First-principles data

- tetragonal Zn3P2(100)/orthorhombic CaTiO3(001) interface: r²SCAN+rVV10 separation work 1.16 J m⁻², shortest interfacial contact distance 1.95 Å, interface dipole potential step ΔV 1.17 eV
- hexagonal Nb3Se4(11-20)/monoclinic ZnV2O6(10-1) interface: r²SCAN+rVV10 (remark: this method failed a lab check: work of separation) separation work 0.95 J m⁻²